CuAl2 in I4/mcm, Cu on Al's site / r2SCAN meta-GGA / defect relaxation volume (96-site supercell) -4.0 Å^3 / Bader charge of the Cu antisite atom -0.33 e
amorphous ZrO2, reaction Zr-O + NH3 → Zr-NH2 + H-O of one molecule with one Zr-O bond, at one 2.02 Å bond picked for a low transition state, with the attacked Zr bonded to 6 O, and the leaving O to 3 Zr at angles of 130° and 132° to the bond / r2SCAN+rVV10 (remark: not checked against measurements; a learned potential made the glass; other bonds change too; the search is unsure in glasses with a metal) / insertion energy of the intact molecule from the gas phase to a site beside the bond in the empty glass -0.23 eV
bare Co(0001) slab, inhibitor layer of (dimethylamino)trimethylsilane (bound by SiMe3(NMe2) → SiC5H14N* + ½ H2), A = 1.47 nm², θ = 0.7 molecules nm⁻² / r2SCAN+rVV10 / electron work function 3.98 eV
amorphous InGaZnO4 (cooled at 270 K/ps), O atom (bonded to 1 In, 1 Ga and 1 Zn; to 2 In, 1 Ga and 1 Zn without the defect; 3.99 Å from the defect) at an O vacancy holding two H (charge +2; as one H on metal and a hydroxyl; the missing O was bonded to 2 Ga and 1 Zn; nearest metals Ga at 1.8 Å, Zn at 1.9 Å, Ga at 2.4 Å, In at 2.8 Å and Zn at 3.6 Å) / r2SCAN meta-GGA (remark: such values missed their lab check; a learned potential made the glass; includes a lasting rearrangement of the glass) / nuclear quadrupole coupling constant C_Q of ¹⁷O 4.06 MHz / η (EFG) 0.46